DFT results

According to PBEsol+D3(BJ), CaAuZn2Ga [I4mm] (on the lattice of SrAuZn2Ga) has an average DOS within approximately ±0.2 eV of the Fermi level of 0.467 states/eV per atom.
According to PET-OMat-S (machine-learned potential), GaMo3C2 [P63/mmc, No. 194] has an elastic stiffness coefficient c44 of 126.9 GPa, a Poisson's ratio (Voigt–Reuss–Hill average) of 0.285, a polycrystalline longitudinal elastic wave velocity vl of 6.280 km s⁻¹, an aggregate shear-wave velocity VS of 3.446 km s⁻¹ and a Debye temperature from elastic constants of 493.5 K.
According to HSE06+D3, C7H4I2O [P21, No. 4] has a calculated band-gap energy of 3.05 eV.
At the DFT-LDA level, In4HgS3 [P2/c] shows an average DOS within approximately ±0.4 eV of the Fermi level of 0.288 states/eV per atom.
At the HSE06 hybrid DFT level, baddeleyite-type TaNO shows a calculated band-gap energy of 3.16 eV. Experimentally, it has a band gap of 2.5 eV.
At the DFT-LDA level, brookite titanium dioxide [Pbca, No. 61] ([010]–[001] shear strain: +2.25%) shows a hole effective mass (harmonic mean over directions) of 1.475 m_0. In the lab, unstrained TiO2 (anatase, I41/amd) shows a hole mass of 0.8 m_e (298 K).
At the r2SCAN+rVV10 level, CoI3 [C2/m, No. 12] shows a G_VRH of 13.10 GPa, a Hill Young's modulus EH of 32.57 GPa and a Poisson's ratio (Voigt–Reuss–Hill average) of 0.243.
According to MS2, titanium monosilicide (TiSi) [Cmmm, No. 65] has an average DOS within approximately ±0.2 eV of the Fermi level of 0.515 states/eV per atom and a mean Fermi velocity ⟨vF⟩ of 4.535 10⁵ m/s.
At the MACE-MPA-0 (machine-learned potential) level, AlGaPd2Sr [I-4m2, No. 119] shows an incompressibility of 64 GPa.
At the LAK level, hexagonal La2O3 [P-3m1] (-2% uniaxial strain along [11-20]) shows a strain energy of 1.890 meV per atom and an applied uniaxial stress (σ > 0 for tension) of -1.638 GPa.
At the DFT (PBEsol) level, Mn4PtFe3 [Pmmm, No. 47] shows an average DOS within approximately ±0.2 eV of the Fermi level of 1.358 states/eV per atom.
At the DFT (PBEsol) level, GaNi6Mn [P4/mmm, No. 123] shows a lowest optical phonon frequency at Γ (imaginary shown as negative) of 152.9 1/cm.
At the PET-MAD-S 1.6+D3(BJ) (machine-learned potential) level, SrAu2F12 [P-4m2] shows a lowest optical phonon frequency at Γ (imaginary shown as negative) of -48.75 1/cm.
At the rVV10 level, NaLiTa2S4 [P-3m1] (remark: without LO-TO splitting) shows a highest Γ-point phonon frequency of 412 1/cm.
At the MACE-MPA-0 (machine-learned potential) level, rosiaite-type lead metaantimonate (-4.5% biaxial strain in (0001), no Poisson relaxation) shows a strain energy of 61.66 meV per atom and a ⟨σ∥⟩ (tension positive) of -15.84 GPa.
At the revTPSS level, a 2D sheet of indium monosulfide (InS) shows a valence band maximum below the vacuum level of 6.50 eV.